First-principles data

[r2SCAN, without spin-orbit coupling, over all directions] 14H-SiC: average electron effective mass = 0.50 mₑ [measured: SiC (phase not stated): electron mass = 0.6 m_e]
[r2SCAN, without spin-orbit coupling, over all directions] Zn2SiO4-II: average electron effective mass = 0.36 mₑ
[HSE06 with spin-orbit coupling where it matters] Sc2Ga5RhO12 (#2), carriers: electrons: average electron effective mass = 1.10 mₑ
[HSE06 with spin-orbit coupling where it matters, over all directions] Ga2Si2O7 (P21/c), carriers: electrons: average electron effective mass = 0.41 mₑ
[r2SCAN, without spin-orbit coupling, over all directions] Na2BeSiSe4 (#82): average electron effective mass = 0.54 mₑ
[HSE06 with spin-orbit coupling where it matters, over all directions] CaFeMoSb2(PO4)6 (#146), carriers: both (remark: without spin-orbit coupling): average electron effective mass = 28.17 mₑ
[HSE06 with spin-orbit coupling where it matters, over all directions] CaScAl3O7 (Cc): average electron effective mass = 0.49 mₑ
[r2SCAN+rVV10, without spin-orbit coupling, over all directions] GeSi2O6 (#5): average electron effective mass = 0.52 mₑ
[r2SCAN, without spin-orbit coupling, over all directions] CuMgBeAlS4 (#82): average electron effective mass = 0.43 mₑ
[r2SCAN, without spin-orbit coupling, over all directions] Sn12Ge11TeO48 (#10): average electron effective mass = 0.52 mₑ
[HSE06 with spin-orbit coupling where it matters, over all directions] cubic diamond (C): average electron effective mass = 0.38 mₑ [measured: electron mass = 0.386 m_e (diamond, single crystal, conductivity, time-resolved cyclotron resonance)]
[r2SCAN, without spin-orbit coupling] MgP2 (#92): average electron effective mass = 0.99 mₑ
[r2SCAN, without spin-orbit coupling, over all directions] Mg2ZnS3 (#36): average electron effective mass = 0.27 mₑ
[r2SCAN] Ca4Bi6O13 (#38): average electron effective mass = 0.38 mₑ
[HSE06 with spin-orbit coupling where it matters] Na3TeF (#221), carriers: electrons: average electron effective mass = 0.26 mₑ
[r2SCAN+rVV10] Cd4MnTeSe4 (#82): average electron effective mass = 0.10 mₑ